compound	symmetry	method	volume [Å³ per atom]
MnHg2Ga4Sn2	No. 10	r2SCAN	21.3